Computed values

Task: estimate the HSEsol result for Ni substituting for Ag in AgGaTe2 (space group I-42d) (1 in 8) (remark: doubtful: the step to a band edge, which was taken from another method's bands, may not hold here).
Answer: calculated widest gap near the Fermi level 1.013 eV and calculated gap between filled and empty levels 1.013 eV
When undoped AgGaTe2 (chalcopyrite, I-42d) is measured, the band gap is 1.32 eV (298 K, direct).

Q: What does EAM (force field) give for the CoNi2Cu5 (11-20) surface (space group R3m) (5.0 Å film)?
A: The surface energy is 1.86 J/m2.

Task: estimate the DFT (PBEsol) result for the AgGaSTe (010) surface (space group Cc) (4.2 Å film).
Answer: electron affinity 3.66 eV

Task: estimate the r²SCAN+rVV10 result for the (10-11) surface of Sr4Pt2Au (space group R-3m) (8.8 Å film).
Answer: density of states within about 0.2 eV of the Fermi level 0.702 states/eV per atom

Q: What does r2SCAN meta-GGA give for Hf-site Ti (Ti_{Hf}) in Hf2CoNi (space group P4/mmm) (1 in 16)?
A: The density of states within about 0.4 eV of the Fermi level is 0.940 states/eV per atom.

Task: estimate the r2SCAN meta-GGA result for Pb substituting for Na in Na2SnF6 (space group P-31m) (1 in 6).
Answer: calculated widest gap near the Fermi level 4.670 eV and calculated gap between filled and empty levels 0.000 eV

Q: What does HSEsol give for the cubic CsK2Sb (110) surface (6.0 Å film)?
A: The calculated smallest direct gap is 0.564 eV.
As measured, CsK2Sb (cubic, AlCu2Mn type, Fm-3m) has a band gap of 1.0 eV (p-type).

Task: estimate the DFT (PBEsol) result for Fr3K2AgSbP (space group R3m).
Answer: mean electron effective mass 0.15 m_e

Q: What does r2SCAN meta-GGA give for Ta-site Al (Al_{Ta}) in ferroelectric LiTaO3 (space group R3c) (1 in 8)?
A: The lattice constant a is 5.105 Å, the lattice constant c is 13.83 Å, the mean distance from the doped site to its 6 nearest neighbours is 1.907 Å and the change in volume per atom is -1.239 %.

Q: What does r2SCAN meta-GGA give for GaF3 (space group Cmcm)?
A: The calculated widest gap near the Fermi level is 6.213 eV and the calculated gap between filled and empty levels is 6.213 eV.
Measurements on GaF3 (R-3c) find a band gap of 9.8 eV.

Q: What does r2SCAN meta-GGA give for the (100) surface of NbCoP (space group Pnma) (6.1 Å film)?
A: The calculated band gap is 0.00 eV.

Q: What does HSE06 hybrid DFT give for a neutral O interstitial defect (O_{i}) in ScHfPt (space group Pnma) (24-atom cell)?
A: The density of states within about 0.4 eV of the Fermi level is 0.428 states/eV per atom.